ZnNa4P2 (R-3m) was studied in r²SCAN+rVV10, where its mean atoms-in-molecules (AIM) basin volume for Na equals 11.0 Å^3, its mean atoms-in-molecules (AIM) basin volume for Zn equals 29.6 Å^3 and its mean atoms-in-molecules (AIM) basin volume for P equals 48.9 Å^3.

TmTl2CsCl6 (R3) was studied in r²SCAN+rVV10, where its V/N equals 33.6 Å³ per atom.

Mn2P4O13 (C2221) was studied in r²SCAN+U, where its electron effective mass along [010] equals 3.6 m0 and its conduction-band effective mass along c equals 5.0 m0.

low-cristobalite AlPO4 (C2221) was studied in r2SCAN, where its elastic constant C44 equals 53.6 GPa, its elastic constant C55 equals 56.1 GPa and its elastic constant C66 equals 20.3 GPa.

Within r2SCAN, Fe2MgSc6 (Immm) is found to have a Sc 3d partial density of states at the Fermi level per eV per Sc atom of 1.08 and a Fe 3d partial density of states at the Fermi level per eV per Fe atom of 0.59.

AgFeY2C (P4/mmm) was studied in r2SCAN, where its imaginary part of the interband dielectric function at 3 eV equals 10 and its imaginary part of the interband dielectric function at 5 eV equals 4.6.

Within r2SCAN, RhCaSi2 (Pnma) is found to have a Rh–Si nearest-neighbor distance of 2.34 Å and a Ca–Si nearest-neighbor distance of 3.02 Å.

Tl2CuHgBr6 (C2/m) was studied in HSE06, where its calculated VBM–CBM gap equals 1.87 eV.